| crystal | symmetry | system | functional | result |
|---|---|---|---|---|
| SnMgNa2S4 | P2/m | - | DFT-r2SCAN | calculated min. direct gap 1.34 eV |
| AuEuCl | Pnma | - | DFT-PBE | calculated min. direct gap 0.21 eV |
| PdAgLiI6 | R-3 | - | DFT-HSE06 | calculated min. direct gap 0.95 eV |
| hexagonal antiperovskite Ba3SbN | P6_3/mmc | - | r2SCANh | calculated min. direct gap 1.60 eV; calculated band gap in the presence of spin-orbit coupling 1.49 eV; crystallographic density D_x 5.46 g cm⁻³; energy above the convex hull of competing phases -133 meV per atom |
| BaAgSF | P4/nmm | - | DFT-HSE06 | calculated min. direct gap 2.52 eV |
| SnAg2Te2Se | Cm | - | DFT-HSE06 | calculated min. direct gap 0.24 eV; crystallographic density D_x 5.81 g cm⁻³; energy above the convex hull of competing phases 5 meV per atom |
| Si2B2O7 | C2 | no spin | DFT-r2SCAN | calculated min. direct gap 7.25 eV |
| Na2H(BH4) | Pmc21 | - | DFT (LDA) | calculated min. direct gap 4.25 eV |
| KBaOsO4 | I4mm | - | DFT-r2SCAN | calculated min. direct gap 0.92 eV |
| AuAgKP3 | Cc | - | DFT-HSE06 | calculated min. direct gap 1.52 eV |
| (C3H3N3)2(I2) | C2/m | - | DFT-HSE06 | calculated min. direct gap 3.71 eV |
| SnTl2Te2 | P1 | - | DFT-HSE06 | calculated min. direct gap 0.83 eV |
| TlSbO3 | R-3 | - | DFT-HSE06 | calculated min. direct gap 3.39 eV |
| mercurous tungstate (Hg2WO4) | C2/c | - | r2SCAN+U | calculated min. direct gap 2.34 eV |
| Cu3Cs3Sb2 | P-3m1 | - | HSEsol | calculated min. direct gap 2.24 eV; crystallographic density D_x 4.21 g cm⁻³; energy above the convex hull of competing phases 60 meV per atom |
| TaRb3S4 | I-43m | - | DFT-PBE | calculated min. direct gap 2.62 eV |